Simulation summary

When the (010) facet of Ga₄Ag₂Sc₃ (C2/m, monoclinic) (8.8 Å thick film) is calculated with DFT (r2SCAN), the work function is 4.19 eV.
We ran hybrid DFT (HSE06) on the (111) surface of Ni2Si (Fm-3m) (6.1 Å film) and found that its work function is 4.51 eV. In the lab, Ni2Si (Pnma) shows a work function of 4.9 eV.
When the (001) facet of IrScY (Pnma, orthorhombic) (8.6 Å thick film) is calculated with vdW-DF-C09, the work function is 2.36 eV.
We ran DFT (LDA) on a free-standing 2D crystal of In₃Se₄ (R-3m, rhombohedral) (2L) (remark: doubtful) and found that its work function is 5.22 eV.
We ran hybrid DFT (HSE06) on the (110) facet of Ag₂Au₃ (P4/m, tetragonal) (13.5 Å thick film) and found that its work function is 4.39 eV.
We ran DFT (r2SCAN) on a thin (110)-oriented layer of Al₃Ni₂Mn (thickness t ≈ 8 Å) and found that its work function is 4.75 eV.
We ran DFT (r2SCAN) on the (010) surface of Cd5ZnO6 (C2/m) (9.8 Å film) and found that its work function is 4.78 eV.
We ran hybrid DFT (HSE06) on the (010) facet of Ga₂Zn₂Ag₇ (Imm2, orthorhombic) (17.6 Å thick film) and found that its work function is 4.20 eV.
When the (110) facet of InAuSb (F-43m, cubic) (4.7 Å thick film) is calculated with DFT (r2SCAN), the work function is 4.54 eV.
We ran r²SCAN+SOC on the (010) facet of Mo₃Ti₄ (Cm, monoclinic) (7.9 Å thick film) and found that its work function is 3.49 eV.
We ran HISS on the neutral Ni_Se defect (site 3 of 3) in a sheet of ordered NiSe₁.₅S₀.₅ (calculated in a cell of 36 atoms) (remark: doubtful: this k-mesh is coarse for a metal) and found that its work function is 5.70 eV.
We ran DFT (r2SCAN) on the (100) facet of Ag₂CaGe₂ (I4/mmm, tetragonal) (4.3 Å thick film) and found that its work function is 3.89 eV.